With r2SCAN meta-GGA, we obtain for the 90 O atoms in amorphous In-Ga-Zn oxide (In:Ga:Zn = 2:1:3) (defect-free, quenched sample 5) (remark: such values missed their lab check; a learned potential made the glass) a site-averaged absolute value of C_Q for ¹⁷O (all O sites) of 3.18 MHz, an average magnitude of C_Q(¹⁷O) for the 31 O atoms bonded to 3 metals of 4.57 MHz and an average magnitude of C_Q(¹⁷O) for the 58 O atoms bonded to 4 metals of 2.48 MHz.
Calculations on the reactant complex of the gas-phase abstraction Sc(Me-amd)Cp2 + H → Sc(CH3NC(CH2)NCH3)Cp2 + H2 (doublet; Me-amd: N,N'-dimethylacetamidinate) with ωB97X-D3(BJ) yield a scissile C–H bond distance of 1.10 Å, a Mayer bond order of the C–H bond broken in the reaction of 0.94, a hydrogen–hydrogen distance for the bond formed by the reaction of 3.11 Å and a bond order (Mayer) of the H-H bond created by the reaction of 0.00.